Calculated properties

Nb₂InScS₄Se₄, nanosheet, +1% biaxial strain in its plane by PBE → theoretical band gap 0.0 eV
MnTiSi₂ in P2₁, no. 4, +0.5% uniaxial strain along [001] by PBEsol → theoretical band gap 0.0 eV
CrTi₂N₃ in P-3m1, no. 164, +6.75% shear strain between [1-100] and [0001] by SCAN → theoretical band gap 0.0 eV
β-silicon nitride by r2SCANh → theoretical band gap 5.8 eV [experimental value: Si3N4 (amorphous): band gap 5.0 eV (298 K)]
ReMoSe₄, nanosheet, +1.5% uniaxial strain along a shortest lattice vector by PBE → theoretical band gap 0.0 eV
CsMnCl₃ (cesium manganese chloride) in R-3m, no. 166 by SCAN (remark: not the ground state) → theoretical band gap 2.2 eV
CaLa2HfZn4 in R-3m, +1% uniaxial strain along [0001] by SCAN → theoretical band gap 0.0 eV
WSbBr in P-6m2, no. 187 by optB88-vdW → theoretical band gap 0.0 eV
CdZnBe₁₀O₁₂ in P1, no. 1, +2% biaxial strain in the (010) plane by HSE06@PBE → theoretical band gap 4.8 eV
NiPtSi₂ in Pmc2₁, no. 26, +2.4% biaxial strain in the (010) plane, other dimensions held by PBE → theoretical band gap 0.0 eV
antifluorite potassium telluride by GW (G0W0 from LDA) → theoretical band gap 3.5 eV
Sn₂Mn₃V₃ in Pm, no. 6 by revPBE (remark: doubtful) → theoretical band gap 0.0 eV
LaYO₃ (lanthanum yttrium oxide) in P3m1, no. 156 by GW (G0W0 from PBE) → theoretical band gap 5.7 eV
Hg₂Sb₂Te₅ in P-3m1, no. 164, P-3m1 order with 29% unlike pairs by PBE+D3(BJ) → theoretical band gap 0.0 eV
mullite-type Al₄Bi₂O₉, -2.25% biaxial strain in the (001) plane by LAK → theoretical band gap 3.2 eV
Zn₂SSe in Cm, no. 8 by mBJ → theoretical band gap 3.2 eV
Al3PAsSb in P3m1, +1% uniaxial strain along [11-20] by PBE0 → theoretical band gap 1.8 eV
Sn₄Si₃C in P3m1, no. 156 by MS2 → theoretical band gap 0.0 eV
SnSiO₄ in Cc, no. 9, -1.5% uniaxial strain along [100], other dimensions held by r²SCAN → theoretical band gap 3.4 eV
tetragonal zirconia by GW (G0W0 from PBE) → theoretical band gap 5.5 eV [experimental value: band gap 5.8 eV (tetragonal)]
HfZrO4 in P-4m2, +1.5% biaxial strain in the (001) plane, other dimensions held by PBE0@PBE → theoretical band gap 6.8 eV
zinc-blende CdS in F-43m, at 2 GPa by HSE06 → theoretical band gap 2.3 eV [experimental value: CdS (sphalerite, F-43m) at ambient pressure: band gap 2.42 eV (298 K)]
FeTiH₂ in Cmmm, no. 65 by LDA (remark: doubtful) → theoretical band gap 0.0 eV
AgY₂O₄ in I4/mmm, no. 139 by r²SCAN → theoretical band gap 0.0 eV
RuPbSr₂O₆ in P4/mmm, no. 123 by PBE → theoretical band gap 0.0 eV
NaSeH in Pbcm, no. 57 by PBE0@PBE → theoretical band gap 4.0 eV
NbScSi₂ in Pmn2₁, no. 31, +1.2% biaxial strain in the (010) plane by PBEsol → theoretical band gap 0.0 eV
SnHgSeTe in R3m, no. 160 by SCAN → theoretical band gap 0.0 eV
NbTaCuNaO₆ in R3, no. 146 by PBE0 → theoretical band gap 2.8 eV
CuPbAs in P42/mmc by r²SCAN → theoretical band gap 0.0 eV
FeGeSi in Ima2, no. 46, spins alternating (001) planes by PBEsol → theoretical band gap 0.0 eV
GaTlTeSe in Ama2, no. 40 by HSE06@PBE → theoretical band gap 0.7 eV